compound	functional	remark	top optical phonon [cm-1]
ilmenite-type ZnGeO3	DFT-r2SCAN	without LO-TO splitting	708